Simulation summary

cubic Y2O3 [Ia-3, #206], F_{O}–Si_{Y}, lowest formation energy configuration for each q by HSE06 (remark: not checked against measurements) -> lowest principal value of the elastic dipole (positive if it expands the crystal) (charge +2, Fermi level at the valence band top) -12.4 eV, middle principal value of the elastic dipole (positive if it expands the crystal) (charge +2, Fermi level at the valence band top) -10.2 eV, highest principal value of the elastic dipole (positive if it expands the crystal) (charge +2, Fermi level at the valence band top) -7.5 eV
rutile TiO2 [P42/mnm], vacancy of Ti, net spin 0 μB at charge -2 and 1 μB at charge -3, in a metastable form at charge -3 by r2SCAN (remark: one charge is never the lowest (negative U); one charge would lose its carrier to a band; depends on the cell's size; the host also self-traps holes; such energies were too low in their lab check) -> vertical emission energy if radiative (hole capture at charge -3) 2.00 eV
V_N defect in the interface region of Si3N4 on Si(111), 5.4 Å from interface 1 in a-Si3N4, coordinated by 3 Si by HISS (remark: one site in one model; the defect moves or rebonds away from this site; the same calculation in HSE06 missed its lab check) -> transition level above valence band of Si (+1/-1) 0.80 eV
InN (P63mc) with O on 1.39% of the N sites (4.5×10²⁰ cm⁻³), periodic array of neutral dopants, at the undoped r2SCAN lattice, no spin-orbit coupling by TASK on r2SCAN geometries (remark: not checked against measurements) -> Fermi level above the conduction band edge 1.172 eV
Te-substituted GaSb (F-43m, Sb-site dopant fraction 6.25%, dopant concentration 1.1×10²¹ cm⁻³), neutral dopants in a periodic supercell, lattice constants fixed at the undoped r2SCAN+rVV10 values, without SOC by LAK on r2SCAN geometries (remark: not checked against measurements) -> number of free electrons per dopant 1
Si (001) (2×1 phase, H-capped elsewhere), band of the Ge-B stretch of BH2 bonded to Ge and Si (mixed with the bend of SiH bonded to B and two Si; skeletal bend at SiH bonded to B and two Si; the lower in wavenumber of 2 such; one mode per cell) at the reacting site after the step BH3(g) → BH2* + H* (at the two atoms of one dimer (bare Si and bare Ge)), 2.4 nm² supercell by r2SCAN+rVV10 (remark: other bonds also changed, which the equation doesn't show; the product may have lower forms) -> mean length of the stretching bonds 1.990 Å, Cartesian force constant between the bond's two atoms (along the bond) 11.2 eV/Å², share of the named motion in the band 45 %
monoclinic HfO2 [P21/c, #14], v_{O}–v_{O}, O sites with 4 Hf ligands, mean bond length 2.20 Å, and 4 Hf ligands, mean bond length 2.20 Å, net spin moment 1 μB when the charge is -1 and 0 μB when it is -2 by HISS (remark: the spin is unsure) -> mass-weighted displacement ΔQ between the charge states (-1/-2) 2.01 amu^½ Å, largest displacement of an atom between the charge states (-1/-2) 0.08 Å
the aqueous cleavage of the Si-Br bond of Si(SiH3)3-Br (a cluster model of silicon after a halogen's etch) by water (helped by HF), 3 further explicit waters, etchant at 1 mol/L, associative path by ωB97M-V/SMD//B3LYP-D4 (remark: this method missed its lab check; no saddle was found, so a constrained structure stands in for it) -> electronic energy of the first transition state relative to the separated reactants (Si-O forms) -30.3 kJ/mol
tmm adsorbed on Al/Ru-terminated RuAl(110), tmm: trimethylenemethane by rev-vdW-DF2 -> shortest bond from adsorbate C to surface Ru 2.13 Å, longest C-C bond length within the adsorbate 1.48 Å
Co at the Σ5 (001) twist grain boundary in fcc Ir, substituting for Ir 1.2 Å from the boundary plane, one solute atom per 0.74 nm² by r2SCAN (remark: this method missed its lab check) -> segregation energy from a substitutional site in bulk Ir (negative if bound) -0.06 eV
gas-phase dissociative ionization e⁻ + LaH(iPr)2 → LaH(iPr) + iPr⁺ + 2 e⁻ by CCSD(T)//ωB97X-D3(BJ) (remark: not checked against measurements) -> thermochemical threshold energy at 0 K 9.94 eV
MoP [P-6m2, #187], Si_{P} center, Δμ_i ≤ 0 and vacancy E_f ≥ 0 as the only bounds on the rich limits, no limits from other compounds by r2SCAN (remark: not checked against measurements) -> solution energy (Mo-rich, Si from bulk Si) -0.61 eV, solution energy (P-rich, Si from bulk Si) 0.80 eV
beta-Si3N4 [P63/m], K on Si's site, charge -3, K relaxed off the site, like an interstitial beside a vacancy, no free-carrier scattering, 1e20 defects/cm³, averaged over directions by HSE06 (partly with r2SCAN force constants) + T-matrix and Boltzmann transport (remark: the same calculation in r2SCAN missed its lab check on dopants that give free carriers; the defect's scattering is probably a little low; this method makes the pure crystal's conductivity far too high; rough, as a distortion around the defect is nearly unstable) -> lattice thermal conductivity at 200 K 108 W/(m K), lattice thermal conductivity at 400 K 61.5 W/(m K), lattice thermal conductivity at 600 K 45.4 W/(m K)
amorphous Ga-Zn oxide (Ga:Zn = 1:1), Zn atom (neighbours O at 1.96, 1.99 and 2.10 Å; H at 1.57 Å; nearest metal Zn at 2.59 Å; 1.57 Å from the defect) at interstitial H (charge -1; as H on metal; nearest metals Zn at 1.6 Å, Zn at 2.0 Å, Zn at 3.2 Å, Ga at 3.2 Å and Zn at 3.5 Å) by r2SCAN (remark: such values missed their lab check; a learned potential made the glass; usually not the lowest form at this charge) -> quadrupole coupling C_Q of ⁶⁷Zn -31.9 MHz, field-gradient asymmetry η 0.88
gaseous RhCp(vtms)(CO), name: carbonyl(cyclopentadienyl)(vinyltrimethylsilane)rhodium by binary-encounter-Bethe (BEB) theory on G0W0 levels//ωB97X-D3(BJ) (remark: not checked against measurements) -> total electron-impact ionization cross section at 8 eV 0.133 Å², total electron-impact ionization cross section at 10 eV 1.13 Å², total electron-impact ionization cross section at 12 eV 3.20 Å², total electron-impact ionization cross section at 15 eV 7.47 Å², total electron-impact ionization cross section at 20 eV 16.4 Å², total electron-impact ionization cross section at 30 eV 29.0 Å²
Cu2O [Pn-3m, #224], Cl_{O}–v_{O}, lowest formation energy configuration for each q by HSE06 (remark: one charge is only metastable; not checked against measurements) -> transition level above valence band (+1/0) 1.52 eV, pressure coefficient of the transition level's height above the valence band (+1/0) -60 meV/GPa, pressure coefficient of the transition level's depth below the conduction band (+1/0) 84 meV/GPa
(111) surface of aluminum, initially bare, with 4.8 chlorine atoms added per square nanometer, recoil ejection of AlCl from the surface, kick along the outward normal to the group fragment of 1 Al and 1 Cl as a whole, which has 3 Al-Cl bonds to the surface and whose Al lies 2.08 Å below the highest atom, 0.83 nm² cell at 0 K by PBEsol on r2SCAN geometries (remark: the same calculation in r2SCAN missed its lab check on differences between elements' cohesive energies) -> frozen-atom removal energy (to take neutral fragment of 1 Al and 1 Cl far away with every atom frozen) 5.52 eV
In-Zn-O in the amorphous phase (In:Zn at. ratio 1:1), In atom (bonded to 5 O; 3.88 Å from the defect) at an O vacancy (charge +2; the missing O was bonded to 2 In and 2 Zn; nearest metals In at 2.4 Å, In at 2.7 Å, Zn at 2.7 Å, Zn at 2.7 Å and Zn at 2.7 Å) by HSE06 on r2SCAN geometries (remark: such values missed their lab check, which had only other elements; a learned potential made the glass) -> quadrupole coupling C_Q of ¹¹⁵In 309 MHz
non-crystalline In–Ga–Zn oxide with [In]:[Ga]:[Zn] = 3:2:1, Ga atom (bonded to 4 O at 1.83 to 1.92 Å), quenched structure 5, no defects by HSE06 on r2SCAN geometries (remark: such values missed their lab check; a learned potential made the glass) -> quadrupole coupling C_Q of ⁷¹Ga 17.1 MHz
free-standing Hf0.5Zr0.5O2 slab (parent phase: antipolar orthorhombic Pbca, orientation: (100), cation layers: 6), hkl relative to a 10.0 Å × 5.2 Å × 5.1 Å cell, alternating Hf and Zr cation planes, each surface covered with 1 HF per 27 Å² cell by HSE06 on r2SCAN+rVV10 geometries (remark: not checked against measurements; the bare film is only metastable) -> energy change from the bare film (per HF taken up, negative if favorable) -2.223 eV
ScAl7N8 [Cm, #8], Ca_{Sc} center, chemically ordered alloy by HSE06 (remark: a lower state may be missing; not checked against measurements) -> zero phonon line (electron capture at charge 0) 4.02 eV, relaxation energy (electron capture at charge 0) 0.83 eV, mean phonon energy (electron capture at charge 0) 73 meV, lower bound on the Huang Rhys factor (electron capture at charge 0) 11.3, classical barrier to nonradiative capture (electron capture at charge 0) 3.07 eV, emission peak if radiative (electron capture at charge 0) 3.19 eV
CH3CH2OH adsorbed on Ru(0001) precovered with 1.3 dmpd per nm², 1.59 nm² cell, dmpd: 2,4-dimethylpentadienyl by rev-vdW-DF2 -> shortest bond from adsorbate O to surface Ru 2.34 Å, longest C-H bond length within the adsorbate 1.11 Å, C-C bond length within the adsorbate 1.51 Å, C-O bond length within the adsorbate 1.46 Å, O-H bond length within the adsorbate 0.99 Å
TaCl5* dissociation into TaCl4* and Cl* on Si-terminated TaSi2(10-12) with 17.7 preadsorbed Ta atoms per nm², 1.53 nm² surface supercell by harmonic transition-state theory on rev-vdW-DF2 (remark: this method missed its lab check on clean surfaces' barriers; the layer has a lower arrangement that the search missed; the surface itself rearranges; may be too fast, as any rise to the separated fragments isn't counted) -> log10 of the reaction probability per collision from the gas (300 °C) 0.0
Ge [Fd-3m, #227], iron interstitial at the 30° Shockley partial, Burgers vector 1/6⟨112⟩, line along ⟨110⟩, glide plane (111), core structure: glide set, with its core atoms paired along the line, one defect per 16.1 Å of line by HSE06 on r2SCAN geometries (remark: not checked against measurements; an electronic state is unsure) -> most stable charge state (at the core, Fermi level at mid-gap) -1 e, most stable charge state (in the bulk, Fermi level at mid-gap) 1 e, transition level above the bulk valence band (+1/-1, at the core) 0.28 eV